First-principles data

Q: What does detailed balance with unit sticking on r2SCAN+rVV10//rev-vdW-DF2 give for Al(CH3CH(CH2)CH3)3 adsorbed on Al-terminated Al3Ta(110) (remark: the same calculation in rev-vdW-DF2 missed its lab check on binding energies; some starts fell apart, so it may be short-lived)?
A: The log10 of the desorption rate constant in s⁻¹ (200 °C) is 5.8, the log10 of the desorption rate constant in s⁻¹ (300 °C) is 8.1 and the log10 of the desorption rate constant in s⁻¹ (400 °C) is 9.7.

Q: What does PBEsol ΔSCF on r2SCAN+rVV10 geometries give for a surface Si atom (bonded to 2 Si and Ge, and to O of the adsorbate; 2.5 Å below the adsorbate-free surface's top heavy atom) beside reacted O3 (split into 3 × O (on Si)) on Si0.5Ge0.5(100) with all dimers as OH–Si–Ge–H, alternating in orientation along the row (coverage 0.82 per nm²) (remark: one random arrangement of the alloy; other products may be lower)?
A: The core-level Si 2p3/2 binding energy (from the vacuum level of the adsorbate-free surface, calibrated to one measured line) is 104.31 eV and the core-level Si 2p3/2 binding-energy shift (relative to the substrate's own line) is 0.55 eV.

Task: estimate the HSE06 result for O on Sb's site in zinc-blende InSb (space group F-43m) (remark: this charge state isn't settled).
Answer: distance from the O atom to its nearest neighbour, In (charge +1) 2.22 Å and displacement of the O atom from the lattice site (charge +1) 0.62 Å

Task: estimate the DD-r2SCAN result for iron replacing aluminum (Fe_Al) in corundum (Al2O3) (net spin 2 μB at charge +1 and 3 μB at charge 0, in a metastable form at charge 0) (remark: a lower electronic state was found; such values missed their lab check).
Answer: relaxation energy (charge +1, from the geometry of charge 0) 1.30 eV, Huang Rhys factor (charge +1, from the geometry of charge 0) 17, effective phonon energy (charge +1, along the +1/0 configuration coordinate) 68 meV, relaxation energy (charge 0, from the geometry of charge +1) 1.49 eV, Huang Rhys factor (charge 0, from the geometry of charge +1) 19 and effective phonon energy (charge 0, along the +1/0 configuration coordinate) 69 meV

Q: What does DD-PBE0 on r2SCAN geometries give for amorphous SiOₓ (x = 1.5) containing one interstitial Ru atom (charge -1, Fermi level at mid-gap, mean over cells' lowest sites) (remark: not checked against measurements; the glass is a bond-switching model)?
A: The solution energy (against a free Ru atom) is -2.31 eV.

Q: What does TASK on r2SCAN geometries give for Si (Fd-3m) with Bi on 0.781% of the Si sites (3.9×10²⁰ cm⁻³) (periodic array of neutral dopants, at the undoped r2SCAN lattice, no spin-orbit coupling) (remark: not checked against measurements)?
A: The band velocity relative to the undoped band's (corrected for the array's band folding, at the Fermi surface) is 0.99, the spectral weight kept by the unfolded band (at the Fermi surface) is 78 %, the share of the band on Bi (at the Fermi surface) is 5.8 % and the share of the band on the replaced atom before doping (at the Fermi surface) is 0.8 %.

Task: estimate the r2SCAN + T-matrix and Boltzmann transport result for Mo on Ga's site in zinc-blende GaP (space group F-43m) (charge -1, no free-carrier scattering, 1e20 defects/cm³) (remark: this method missed its lab check on dopants that give free carriers; the defect's scattering is probably a little low).
Answer: lattice thermal conductivity at 200 K 123 W/(m K), lattice thermal conductivity at 400 K 59.4 W/(m K) and lattice thermal conductivity at 600 K 37.7 W/(m K)

Task: estimate the harmonic transition-state theory on r2SCAN+rVV10//rev-vdW-DF2 result for the dissociation of adsorbed CH3C(C)CHC(CH3)CH2O into adsorbed CH3C(C)CHC(CH3)CHO and H on Ru(0001) (remark: the same calculation in rev-vdW-DF2 missed its lab check on barriers).
Answer: log10 of the forward rate constant in s⁻¹ (200 °C) 7.7, log10 of the forward rate constant in s⁻¹ (300 °C) 8.7, log10 of the forward rate constant in s⁻¹ (400 °C) 9.5 and log10 of the backward rate constant in s⁻¹ (300 °C, per site at unit coverages) 3.5

Q: What does HSE06 give for fluorine interstitial defect in amorphous In-Ga-Zn oxide of metal composition In:Ga:Zn = 1:2:1 (mean over 4 sites with 2 Ga around the defect's anion, Fermi level at the conduction band minimum, against ½F2) (remark: a learned potential made the glass; not checked against measurements)?
A: The formation energy (charge -1) is -3.49 eV.

Task: estimate the r2SCAN-D4//ωB97X-D3(BJ) result for the gas-phase dissociative electron attachment e⁻ + tBuBr → tBu⁻ + Br (parent molecule: tert-butyl bromide) (remark: not checked against measurements).
Answer: thermochemical threshold energy at 0 K 3.00 eV

Q: What does PBE0-D3(BJ)//ωB97X-D3(BJ) give for the gas-phase dissociation WO2S → WOS + O (remark: not checked against measurements; a ground state's spin is unsure)?
A: The bond dissociation energy at 0 K is 6.30 eV.

Task: estimate the r2SCAN+rVV10 result for polar orthorhombic Hf0.5Zr0.5O2 (space group 29) with cation-site Pb at 6.25% and compensating O vacancies on 3.12% of the O sublattice (stress-free, one quasi-random Hf15Zr15Pb2O62 cell).
Answer: mean Born effective charge of Pb 3.37 e, mean Born effective charge of Hf 5.25 e, mean Born effective charge of Zr 5.33 e and mean Born effective charge of O -2.67 e

Task: estimate the HSE06 on r2SCAN geometries result for an O atom (of a hydroxyl; neighbours In at 2.19 Å (which has 5 O), In at 2.25 Å (5 O), In at 2.54 Å (6 O); H at 0.978 Å; 0.98 Å from the defect) at interstitial H (charge +1; as a hydroxyl; nearest metals In at 2.6 Å, In at 2.6 Å, In at 2.6 Å, In at 3.1 Å and In at 3.5 Å) in amorphous In2O3 (remark: such values missed their lab check; a learned potential made the glass).
Answer: quadrupole coupling C_Q of ¹⁷O -5.30 MHz and field-gradient asymmetry η 0.85

Task: estimate the r2SCAN-D4//PBE0-D3(BJ) result for the gas-phase reaction Si(tBu)(OMe)3 → SiH(OMe)3 + Me2C=CH2 (remark: not checked against measurements).
Answer: reaction enthalpy at 298 K 110.5 kJ/mol

Q: What does HSE06 give for a Zn vacancy with added 2 H near the interface of amorphous Al2O3 on amorphous InGaZn4O7 (2.4 Å into the amorphous InGaZn4O7 from interface 1) (remark: one site in one model; this method missed its lab check)?
A: The isotropic O-17 hyperfine coupling of the atom with the most spin (charge state +1) is -54.1 MHz.

Q: What does CCSD(T)//ωB97X-D3(BJ) give for the gas-phase ion-pair formation e⁻ + SnClBr → SnCl⁺ + Br⁻ + e⁻ (remark: not checked against measurements)?
A: The thermochemical threshold energy at 0 K is 7.23 eV.

Task: estimate the r2SCAN+rVV10 result for wurtzite Al0.67Sc0.33N with germanium substituted on 12.5% of cation sites and a compensating cation-vacancy concentration of 4.17% of cation sites (stress-free, one quasi-random Al24Sc16Ge6N48 cell).
Answer: density 3.683 g/cm³, effective polar phonon frequency (perpendicular to c) 584 cm-1 and effective polar phonon frequency (along c) 481 cm-1

Task: estimate the PBEsol + Landauer transport result for Sn at the (114)[1-10] Σ9 STGB of bcc Mo (substituting for Mo, 2.37 solute atoms per nm²) (remark: the same calculation in r2SCAN missed its lab check on pure metals' clean boundaries; may not be converged).
Answer: specific resistance added to the clean boundary's 0.039 fΩ m², specific resistance 0.878 fΩ m², mean electron reflection probability 52.7 % and Landauer conductance per area 0.5997 ×10¹⁵ S/m²

Q: What does r2SCAN+rVV10 give for a fully strained (unrelaxed in-plane) epitaxial Rh layer on Cu(111) (3 monolayers)?
A: The work function is 5.35 eV, the shortest distance from the first layer to substrate Cu is 2.64 Å, the Bader charge per atom of the first layer is -0.08 e, the magnitude of the top layer's Hirshfeld spin moment per atom is 0.39 μB and the top layer's d-band centre relative to the Fermi level is -2.25 eV.

Task: estimate the optB88-vdW//rev-vdW-DF2 result for SiF2* → SiF* + F* on Si/Ti-terminated Ti5Si3(0001) (remark: the same calculation in rev-vdW-DF2 missed its lab check; the program warned about an electronic state; the barrier may be too low, as DFT didn't follow the whole path).
Answer: activation barrier from the adsorbed reactant 0.55 eV and energy of the transition state relative to the gas-phase reactant -2.11 eV

Q: What does ωB97M-V//ωB97X-D3(BJ) give for the pre-reaction adduct in the vapor-phase ligand substitution NbI5 + SiH3N(CH3)2 → Nb(N(CH3)2)I4 + SiH3I (singlet) (remark: not checked against measurements)?
A: The enthalpy at 298 K relative to the separated reactants is -47.7 kJ/mol.

Task: estimate the PBEsol result for molybdenum interstitial migration in monoclinic HfO2 (space group P2_1/c) (path: the lowest for long-range travel along one line, charge +2) (remark: not checked against measurements).
Answer: migration barrier 2.62 eV

Q: What does r²SCAN give for the asymmetric 48.2° grain boundary (5 -7 1)/(-1 -1 1) (Σ15) in L12 Al3Sc?
A: The excess volume per area is 0.37 Å, the shortest Al-Al distance is 2.54 Å, the shortest Al-Sc distance is 2.68 Å and the shortest Sc-Sc distance is 3.16 Å.

Task: estimate the transition-state theory on HSE06-D3(BJ)//r2SCAN+rVV10 result for the reaction Ge (adatom) + Ga (top layer) → Ge (top layer) + Ga (adatom) (an adatom's exchange into the top layer) on clean GaN(10-10) (1.32 nm² cell) (remark: not checked against measurements).
Answer: log10 of the rate constant of crossing the barrier in s⁻¹ (700 °C) 5.5, log10 of the rate constant of crossing the barrier in s⁻¹ (900 °C) 6.7 and log10 of the rate constant of crossing the barrier in s⁻¹ (1100 °C) 7.6

Q: What does r2SCAN-D4//ωB97X-D3(BJ) give for the dissociation of an isolated Rh(O)H molecule into RhO and H⁻ upon capture of a free electron (remark: not checked against measurements)?
A: The thermochemical threshold energy at 0 K is 2.02 eV.

Q: What does HSE06 give for silver replacing silicon (Ag_Si) in low quartz (SiO2) (charge 0, spin 1/2, about C2 symmetry, nucleus: Si with 4 O at 1.60 to 1.62 Å, 3.6 Å from the atom with the most spin, mean of 2 alike) (remark: HSE06, which gave the structure, may spread the hole too far; the isotropic part lacks core polarization)?
A: The isotropic ²⁹Si hyperfine coupling a is -7.25 MHz and the axial ²⁹Si hyperfine coupling b (A∥ = a + 2b) is -0.51 MHz.

Q: What does transition-state theory on HSE06-D3(BJ)//r2SCAN+rVV10 give for the reaction N-H* + MoO2Cl2 → N-MoO2Cl* + HCl at a full inhibitor layer of 1,2,4-triazole (bound by triazole + NH2* → C2H2N3* + NH3; 3.4 per nm²) on amorphous Si3N4 with 4.3 NH2 and 4.3 NH per nm² (1.16 nm² cell, gas at 10 Pa) (remark: not checked against measurements; its edge-sharing tetrahedra may be unusually reactive; one patch of a glass that a learned potential made; other bonds change too; the slab has a lower form; with estimated vibrations)?
A: The log10 of the reverse rate constant in s⁻¹ (400 °C) is 7.9, the Arrhenius activation energy of desorption of the gaseous product (400 °C) is 0.75 eV and the log10 of the rate constant of desorption of the gaseous product in s⁻¹ (400 °C) is 9.9.

Q: What does a collision-limit estimate on ωB97M-V//PBE0-D3(BJ) give for the gas-phase reaction GaCp3 → GaCp2 + Cp (remark: not checked against measurements; a species has a lower, rearranged form)?
A: The log10 of an upper bound on the high-pressure rate constant in s⁻¹ (200 °C) is -6.1, the log10 of an upper bound on the high-pressure rate constant in s⁻¹ (300 °C) is -1.3 and the log10 of an upper bound on the high-pressure rate constant in s⁻¹ (400 °C) is 2.0.

Q: What does optB88-vdW//rev-vdW-DF2 give for SiCl3I adsorbed on Si-terminated MnP-type RhSi(011) (axes b < a < c) (remark: the same calculation in rev-vdW-DF2 missed its lab check)?
A: The adsorption energy (negative if bound) is -0.76 eV and the formation energy (against HCl(g), SiH4(g), HI(g) and H2(g)) is -3.85 eV.

Task: estimate the rev-vdW-DF2 result for an ordered monolayer of the thiol C6HF5S (R-SH → RS* + ½ H2, R = pentafluorophenyl) on Au(111) (clean surface) (3.92 molecules per nm², 2 per cell) (remark: this kind of calculation missed its lab check; without the metal adatoms that real thiolates bind; such tilts were far too large; without the herringbone reconstruction).
Answer: mean tilt of the tails from the surface normal 28 degrees

Task: estimate the DD-PBE0 result for the F_O defect in a-In-Ga-Zn-O with a cation ratio of In:Ga:Zn = 2:1:3 (at an O site originally bonded to Zn at 1.89 Å, In at 2.05 Å, In at 2.12 Å) (remark: a learned potential made the glass; not checked against measurements; one site in one model).
Answer: reaction energy of filling the O vacancy (negative if favourable) (from ½F2, charge 0 when empty and +1 when filled, Fermi level at the conduction band minimum) -4.57 eV and reaction energy of filling the O vacancy (negative if favourable) (from ½F2, charge +2 when empty and +1 when filled, Fermi level at the conduction band minimum) -4.89 eV

Task: estimate the BEEF-vdW on rescaled rev-vdW-DF2 geometries result for one As atom filling a single Si vacancy 5.4 Å beneath the Sc-terminated (010) facet of ScSi (axes c < a < b) (remark: the same calculation in rev-vdW-DF2 missed its lab check on pure metals).
Answer: substitution energy (As taken from gaseous AsH3 minus 3/2 H2, Si returned to solid Si) -0.91 eV